Q: What does PBEsol ΔSCF on r²SCAN+rVV10 geometries give for a surface Ru atom (bonded to 9 Ru, and to C of the adsorbate; level with the adsorbate-free surface's top heavy atom) beside the adsorbed product of the step ZnEt2 → ZnEt* + Et* on Ru(0001) (clean surface) (adsorbed at a surface density of 0.99 × 10¹⁴ per cm²) (remark: its lab check passed, but had no case like this; the product may have lower forms)?
A: The Fermi-referenced Ru 3d5/2 XPS binding energy calibrated to a single measured peak is 279.79 eV and the ΔBE(Ru 3d5/2) vs. the substrate peak is -0.20 eV.